DFT results

KOs2O6 [Fd-3m, no. 227] by LDA → spin magnetic moment of Os 0.00 μ_B